First-principles data

With ωB97M-V//ωB97X-D3(BJ), we obtain for gaseous SiF3O (name: trifluorosiloxy radical) a weight of O-centered 2p orbitals in the vertical-ionization hole orbital of 87 %, a weight of F-centered 2p orbitals in the vertical-ionization hole orbital of 10 % and an RMS radius of the orbital vacated by vertical ionization of 1.1 Å.
Calculations on gaseous Ga(OEt) (name: ethoxogallium) with ωB97M-V//ωB97X-D3(BJ) yield a weight of O-centered 2p orbitals in the vertical-ionization hole orbital of 44 %, a weight of Ga-centered 4s orbitals in the vertical-ionization hole orbital of 30 %, a weight of Ga-centered 4p orbitals in the vertical-ionization hole orbital of 11 %, a weight of C-centered 2p orbitals in the vertical-ionization hole orbital of 8 % and an RMS radius of the orbital vacated by vertical ionization of 1.9 Å.
With ωB97M-V//ωB97X-D3(BJ), we obtain for gaseous P(OEt)3 (name: triethoxyphosphine) a weight of O-centered 2p orbitals in the vertical-ionization hole orbital of 40 %, a weight of P-centered 3p orbitals in the vertical-ionization hole orbital of 30 %, a weight of P-centered 3s orbitals in the vertical-ionization hole orbital of 19 %, a weight of C-centered 2p orbitals in the vertical-ionization hole orbital of 4 % and an RMS radius of the orbital vacated by vertical ionization of 1.7 Å.
Calculations on gaseous Si(OH)(OtBu)3 (name: tris(tert-butoxy)(hydroxy)silane) with ωB97M-V//ωB97X-D3(BJ) yield a weight of O-centered 2p orbitals in the vertical-ionization hole orbital of 67 %, a weight of C-centered 2p orbitals in the vertical-ionization hole orbital of 26 % and an RMS radius of the orbital vacated by vertical ionization of 2.3 Å.
With ωB97M-V//ωB97X-D3(BJ), we obtain for gaseous TiF(OH)3 (name: fluorotrihydroxotitanium) a weight of O-centered 2p orbitals in the vertical-ionization hole orbital of 95 % and an RMS radius of the orbital vacated by vertical ionization of 1.9 Å.
With ωB97M-V//ωB97X-D3(BJ), we obtain for gaseous PbO2 (name: lead dioxide) a weight of O-centered 2p orbitals in the vertical-ionization hole orbital of 93 %, a weight of Pb-centered 6p orbitals in the vertical-ionization hole orbital of 4 % and an RMS radius of the orbital vacated by vertical ionization of 1.3 Å.
With ωB97M-V//ωB97X-D3(BJ), we obtain for gaseous H2SO4 (name: sulfuric acid) a weight of O-centered 2p orbitals in the vertical-ionization hole orbital of 96 % and an RMS radius of the orbital vacated by vertical ionization of 1.6 Å.
With ωB97M-V//ωB97X-D3(BJ), we obtain for gaseous IO (name: iodine monoxide) a weight of O-centered 2p orbitals in the vertical-ionization hole orbital of 50 %, a weight of I-centered 5p orbitals in the vertical-ionization hole orbital of 49 % and an RMS radius of the orbital vacated by vertical ionization of 1.6 Å.
With ωB97M-V//ωB97X-D3(BJ), we obtain for gaseous ZnMe(OMe) (name: methoxo(methyl)zinc) a weight of O-centered 2p orbitals in the vertical-ionization hole orbital of 78 %, a weight of H-centered 1s orbitals in the vertical-ionization hole orbital of 13 %, a weight of C-centered 2p orbitals in the vertical-ionization hole orbital of 4 % and an RMS radius of the orbital vacated by vertical ionization of 1.3 Å.
With ωB97M-V//ωB97X-D3(BJ), we obtain for gaseous Ge(OH)(hfac) (name: (hexafluoroacetylacetonato)(hydroxo)germanium) a weight of O-centered 2p orbitals in the vertical-ionization hole orbital of 40 %, a weight of Ge-centered 4s orbitals in the vertical-ionization hole orbital of 27 %, a weight of Ge-centered 4p orbitals in the vertical-ionization hole orbital of 18 %, a weight of C-centered 2p orbitals in the vertical-ionization hole orbital of 10 % and an RMS radius of the orbital vacated by vertical ionization of 2.0 Å.
Calculations on gaseous (CF3)2CO (name: hexafluoroacetone) with ωB97M-V//ωB97X-D3(BJ) yield a weight of O-centered 2p orbitals in the vertical-ionization hole orbital of 60 %, a weight of F-centered 2p orbitals in the vertical-ionization hole orbital of 17 %, a weight of C-centered 2p orbitals in the vertical-ionization hole orbital of 14 %, a weight of C-centered 2s orbitals in the vertical-ionization hole orbital of 6 % and an RMS radius of the orbital vacated by vertical ionization of 1.6 Å.
With ωB97M-V//ωB97X-D3(BJ), we obtain for gaseous GeOCl2 (name: dichlorooxogermanium) a weight of O-centered 2p orbitals in the vertical-ionization hole orbital of 88 %, a weight of Cl-centered 3p orbitals in the vertical-ionization hole orbital of 8 % and an RMS radius of the orbital vacated by vertical ionization of 1.2 Å.
Calculations on gaseous dmamp (name: 1-dimethylamino-2-methyl-2-propoxyl radical) with ωB97M-V//ωB97X-D3(BJ) yield a weight of O-centered 2p orbitals in the vertical-ionization hole orbital of 84 %, a weight of C-centered 2p orbitals in the vertical-ionization hole orbital of 10 % and an RMS radius of the orbital vacated by vertical ionization of 1.3 Å.
Calculations on gaseous SeOF4 (name: tetrafluorooxoselenium) with ωB97M-V//ωB97X-D3(BJ) yield a weight of O-centered 2p orbitals in the vertical-ionization hole orbital of 84 %, a weight of F-centered 2p orbitals in the vertical-ionization hole orbital of 13 % and an RMS radius of the orbital vacated by vertical ionization of 1.2 Å.
Calculations on gaseous CF3CHO (name: trifluoroacetaldehyde) with ωB97M-V//ωB97X-D3(BJ) yield a weight of O-centered 2p orbitals in the vertical-ionization hole orbital of 67 %, a weight of H-centered 1s orbitals in the vertical-ionization hole orbital of 11 %, a weight of C-centered 2p orbitals in the vertical-ionization hole orbital of 9 %, a weight of F-centered 2p orbitals in the vertical-ionization hole orbital of 8 % and an RMS radius of the orbital vacated by vertical ionization of 1.4 Å.
With ωB97M-V//ωB97X-D3(BJ), we obtain for gaseous BOF2 (name: difluorooxoboron) a weight of O-centered 2p orbitals in the vertical-ionization hole orbital of 84 %, a weight of F-centered 2p orbitals in the vertical-ionization hole orbital of 12 % and an RMS radius of the orbital vacated by vertical ionization of 1.1 Å.
With ωB97M-V//ωB97X-D3(BJ), we obtain for gaseous MoO2Cl(OtBu) (name: (tert-butoxo)chlorodioxomolybdenum) a weight of O-centered 2p orbitals in the vertical-ionization hole orbital of 62 %, a weight of C-centered 2p orbitals in the vertical-ionization hole orbital of 25 %, a weight of Cl-centered 3p orbitals in the vertical-ionization hole orbital of 6 %, a weight of H-centered 1s orbitals in the vertical-ionization hole orbital of 4 % and an RMS radius of the orbital vacated by vertical ionization of 2.0 Å.
With ωB97M-V//ωB97X-D3(BJ), we obtain for gaseous tBuCHO (name: 2,2-dimethylpropanal) a weight of O-centered 2p orbitals in the vertical-ionization hole orbital of 63 %, a weight of C-centered 2p orbitals in the vertical-ionization hole orbital of 21 %, a weight of H-centered 1s orbitals in the vertical-ionization hole orbital of 14 % and an RMS radius of the orbital vacated by vertical ionization of 1.6 Å.
Calculations on gaseous POF3 (name: phosphoryl fluoride) with ωB97M-V//ωB97X-D3(BJ) yield a weight of O-centered 2p orbitals in the vertical-ionization hole orbital of 81 %, a weight of F-centered 2p orbitals in the vertical-ionization hole orbital of 10 %, a weight of P-centered 3p orbitals in the vertical-ionization hole orbital of 6 % and an RMS radius of the orbital vacated by vertical ionization of 1.1 Å.
Calculations on gaseous Pd(OH) (name: hydroxopalladium) with ωB97M-V//ωB97X-D3(BJ) yield a weight of O-centered 2p orbitals in the vertical-ionization hole orbital of 69 %, a weight of Pd-centered 4d orbitals in the vertical-ionization hole orbital of 29 % and an RMS radius of the orbital vacated by vertical ionization of 1.4 Å.
Calculations on gaseous SeO2F2 (name: difluorodioxoselenium) with ωB97M-V//ωB97X-D3(BJ) yield a weight of O-centered 2p orbitals in the vertical-ionization hole orbital of 97 % and an RMS radius of the orbital vacated by vertical ionization of 1.6 Å.
Calculations on gaseous NbO2(OH) (name: hydroxodioxoniobium) with ωB97M-V//ωB97X-D3(BJ) yield a weight of O-centered 2p orbitals in the vertical-ionization hole orbital of 98 % and an RMS radius of the orbital vacated by vertical ionization of 1.6 Å.
With ωB97M-V//ωB97X-D3(BJ), we obtain for gaseous tfac (name: the neutral radical of the trifluoroacetylacetonato ligand) a weight of O-centered 2p orbitals in the vertical-ionization hole orbital of 76 %, a weight of C-centered 2p orbitals in the vertical-ionization hole orbital of 17 % and an RMS radius of the orbital vacated by vertical ionization of 1.4 Å.
With ωB97M-V//ωB97X-D3(BJ), we obtain for gaseous BO(OH) (name: hydroxooxoboron) a weight of O-centered 2p orbitals in the vertical-ionization hole orbital of 91 %, a weight of B-centered 2p orbitals in the vertical-ionization hole orbital of 7 % and an RMS radius of the orbital vacated by vertical ionization of 1.3 Å.